formula & case & functional & remark & result \\
\hline
m-HfO₂ & point defect Sn_Hf, defect charge +1, electron spin 1/2, point symmetry ~C1 & HSE06 & - & total net spin on hafnium atoms -0.03 electrons; total net spin on oxygen atoms 1.04 electrons; total net spin on tin atoms -0.01 electrons \\
(001)-oriented tetragonal SrTiO₃ with a clean TiO₂-terminated surface & etch step *OH + *OH → *O + H2O(g) (H2O forming from OH and a neighbouring OH; once the site has reacted with 2 HBr), 1.21 nm² surface cell & RPBE//r2SCAN+rVV10 & not checked against measurements; other bonds change too; the initial surface may have a lower form & ΔE_rxn (separated products, best site found) 0.73 eV \\
chlorine substituting for oxygen in amorphous InGaZnO₄ & on O site, pre-defect bond distances to Ga/In/In = 1.82/2.10/2.11 Å & r²SCAN & a learned potential made the glass; not checked against measurements; one site in one model & reaction energy for filling the oxygen vacancy with ½Cl₂ (charge state 0 → +1, Fermi level at the CBM, negative if favorable) -2.82 eV; reaction energy for filling the oxygen vacancy with ½Cl₂ (charge state +2 → +1, Fermi level at the CBM, negative if favorable) -2.57 eV \\
Ti adatom on Cu(100) & - & RPBE & the same calculation in r2SCAN+rVV10 missed its lab check on barriers & Ed (hopping, easiest direction) 0.446 eV; energy barrier for the exchange mechanism with a surface atom 0.613 eV \\